Simulation summary

DFT-HSE06 gives Rh4Ir [#87] an electronic DOS in a window of about ±0.2 eV centered on the Fermi energy of 0.923 states/eV per atom. DFT-HSE06 gives V3Ni2Pt3Co [#44] an electronic DOS in a window of about ±0.2 eV centered on the Fermi energy of 0.816 states/eV per atom.